Crystal  Symmetry  Theory  Excess of the least direct gap over the band gap by DD-r2SCANH [eV]
Ag3BO3 (silver orthoborate)  R-3c, No. 167  DD-r²SCANH with spin-orbit coupling  0.13